Zr4TaS10 (C2/m), freestanding sheet, 1-layer slab by HSE06+D3(BJ) => density of states within about 0.2 eV of the Fermi energy 0.198 states/eV per atom
Ta2Te3 (P2_1/m) by PET-OMat-S (machine-learned potential) (remark: doubtful: it relaxed to a cell whose proportions differ from the given one's by over 8%) => elastic-constant Debye temperature TD 127.9 K
CaLaSe2 (P4/mmm) by PBEsol+D3 => c33 167.2 GPa, c44 22.09 GPa, Poisson's ratio νH in the Hill approximation 0.270
YZr2Ga (Cmcm) by PET-OMAD-S (machine-learned potential) => K0 69 GPa
CuC4N2H4Cl2 (C2/m) by r2SCAN+D3(BJ) => highest spin magnetic moment among all atomic sites 0.608 μ_B
LiNbO2 (P6_3/mmc), Ca substituting for Nb (Ca_Nb), 1/8 substitution by HSE (remark: doubtful: it includes the strain energy of another functional's geometry) => substitutional energy 2.49 eV
TaMoIr2 (P4/mmm), Mn substituting for Ir (Mn_Ir), 1/16 substitution by r²SCAN => density of states within about 0.4 eV of the Fermi energy 0.705 states/eV per atom, spin polarisation in the vicinity of the Fermi level -3.30 %, total magnetic moment per cell 2.865 μ_B, highest spin magnetic moment among all atomic sites 3.468 μ_B
La3RhZn3SnGe (P-6) by PBEsol+DMFT => computed band gap 0.00 eV
Ba2ZnNAs(010) slab (P2_1/m), 6.2 Å thick film by HSE => computed band gap 0.76 eV
PbSi5Ge6 (P3m1), As substituting for Ge (As_Ge) (site 2 of 6), 1/18 substitution by r²SCAN => substitutional energy -0.11 eV
ScHfIrCu (F-43m) by GGA-PBEsol => c44 69.72 GPa, Poisson's ratio νH in the Hill approximation 0.355, longitudinal sound speed in the polycrystalline material 4.368 km/s, polycrystalline shear wave velocity 2.071 km/s, elastic-constant Debye temperature TD 271.9 K
ZrAu (P4/nmm), Pd substituting for Au (Pd_Au), 1/16 substitution by r²SCAN => density of states within about 0.4 eV of the Fermi energy 0.514 states/eV per atom
CoC4N2H4Cl2, neutral missing C atom (v_C) in a sheet, 26-atom simulation cell, with respect to the elemental phases by SevenNet-0 (machine-learned potential) => ΔEf 1.91 eV
Mg2HgZn3S6 (Cm), neutral missing S atom (v_S) (next to 1 Hg, 2 Mg and 1 Zn), 36-atom simulation cell, with respect to the elemental phases by DFT-LDA (remark: doubtful: it includes the strain energy of another functional's geometry) => ΔEf 2.82 eV
CrRh3 (Pm-3m), vanadium substituting for Cr, 1/8 substitution by mTASK => density of states within about 0.4 eV of the Fermi energy 0.920 states/eV per atom, spin polarisation in the vicinity of the Fermi level 25.98 %, total magnetic moment per cell 15.95 μ_B, highest spin magnetic moment among all atomic sites 3.465 μ_B
Sr2Ru3O8 (C2/m), neutral Ru vacancy (site 2 of 2), 26-atom cell by GGA-PBEsol (remark: doubtful) => density of states within about 0.4 eV of the Fermi energy 0.522 states/eV per atom, spin polarisation in the vicinity of the Fermi level 3.27 %, total magnetic moment per cell 1.711 μ_B, highest spin magnetic moment among all atomic sites 0.796 μ_B